## SiO2-covered Si3N4, N atom (bonded to 3 Si at 1.77 to 1.81 Å; 4.6 Å from the defect's centre; 5.2 Å into the amorphous Si3N4 from the other interface) at an N vacancy (charge 0; spin moment 1 μB; 6.2 Å into the amorphous Si3N4 from the interface) in a stack
PBEsol ΔSCF on HSE06 geometries results
remark: atoms' shifts narrowly missed their lab check; one small model of the interface
initial-state component of the N 1s CLS vs. the same atom in the defect-free cell: 0.42 eV
ΔE_B^final(N 1s), screening term only, vs. the same atom without the defect: -0.18 eV

## H/Ru(0001) (1 ML, fcc hollow), N atom (in C12H33HfN4, which has no bond to the surface; bonded to H, 2 C and Hf) of reacted Hf(NEtMe)4 (turned into C12H33HfN4 (with H from the slab, with no bond to the surface)), coverage 0.63 per nm²
r2SCAN ΔSCF on r2SCAN+rVV10 geometries results
remark: not checked against measurements; other products may be lower
initial-state part of the N 1s shift (relative to N bonded to 2 C and Hf in gaseous Hf(NEtMe)4, after adding the adsorbate-free surface's work function): 4.01 eV

## (111)-oriented TiN with O on every N site of the next growth layer and H attached to one of every three such O atoms, N atom (in C8H27HfN4; bonded to H, 2 C and Hf; donating an H bond to O; one of 3 alike) of reacted Hf(NMe2)4 (turned into C8H27HfN4 (with H3 from the slab, on O)), coverage 0.62 per nm²
r2SCAN ΔSCF on r2SCAN+rVV10 geometries results
remark: not checked against measurements; an idealized termination; other products may be lower
initial-state N 1s CLS (ref.: N bonded to 2 C and Hf in gas-phase TDMAHf, work function Φ of the adsorbate-free surface added): 2.77 eV